Computed values

According to r2SCAN on HSE06 geometries, Zr on Si's site next to interstitial Cu in α-quartz SiO2 (P3221) (charge +2, spin 1/2, about C1 symmetry, nucleus: Zr with 4 O at 1.88 to 2.06 Å, part of the defect, 3.0 Å from the atom with the most spin) (remark: not checked against measurements) has a C_Q(⁹¹Zr) of -82.3 MHz.